Within one-shot HSE06 on r2SCAN+rVV10 orbitals and geometries, a free-standing (101) film of 6 cation layers cut from tetragonal (P42/nmc) HfO2 (indexed on a 3.6 × 3.6 × 5.2 Å cell, bare, doped with 1 Y for Hf and 1 interstitial H per 45 Å² cell, dopants in the outermost cation layer) (remark: not checked against measurements; the doped film is only metastable) is found to have a solution energy (taking up bixbyite Y2O3 and H2O and giving off monoclinic HfO2) of -1.852 eV per Y.